rhombohedral ordered CaSe0.5S0.5(10-14) surface in R-3m, Ca2SeS termination above Ca2SeS, from the bulk band edges
functional: r2SCAN
CBM depth below vacuum: 2.36 eV

monoclinic Na3GaS3(10-2) surface in P21/c, Na termination above Na
functional: r2SCAN
change in distance of the outermost Na atoms from the slab midplane on relaxation: -0.92 angstrom

Ru0.031Sr0.969O in Fm-3m, random-alloy phase
functional: HSE06
calculated E_g: 3.32 eV

orthorhombic RhPS(010) surface in Pca21, S termination above Rh, from the bulk band edges
functional: r2SCAN
VBM depth below vacuum: 5.81 eV

tetragonal YBi(PO4)2 in I-4m2, Bi interstitial
functional: HSE06
remark: further charges may be stable
(+2/+3) level relative to the valence band maximum: 2.94 eV
(+2/+3) level's depth below the conduction band minimum: 3.30 eV
(+1/+2) level relative to the valence band maximum: 3.16 eV
(+1/+2) level's depth below the conduction band minimum: 3.08 eV
(0/+1) level relative to the valence band maximum: 3.98 eV
(0/+1) level's depth below the conduction band minimum: 2.26 eV

B2 NiGa in Pm-3m, single Ga ↔ Ni site swap, charge: 0
functional: r2SCAN
close anti-site pair energy: 1.66 eV

cubic Hf3NbO(110) surface in Pm-3m, 2 Hf termination above HfNbO
functional: r2SCAN
WF: 3.39 eV

hexagonal YIr6Ge3Si(0001) surface in P-6m2, YIr3Si termination above Ir3Ge3 and, on the other side, Ir3Ge3 termination above YIr3Si
functional: r2SCAN
mean E_surf: 2.24 J/m^2
isotropic part of the mean tensile surface stress: 3.2 N/m